DFT results

monoclinic hafnium oxide (space group P21/c), S_{O}–S_{O}, charge -1, spin 1/2, on the O site with 3 Hf at a mean 2.08 Å and the O site with 3 Hf at a mean 2.08 Å, about C1 symmetry, nucleus: Hf with 7 O at 2.04 to 2.28 Å, 3.35 Å from the atom with the most spin
functional: PBEsol on HSE06 geometries
remark: hardly checked against measurements for such a metal; the orbital term is left out, and may be large; the isotropic part lacks core polarization
isotropic component of the ¹⁷⁷Hf hyperfine tensor: -3.34 MHz
axial part (A∥ − A_iso)/2 of the ¹⁷⁷Hf hyperfine tensor: 1.97 MHz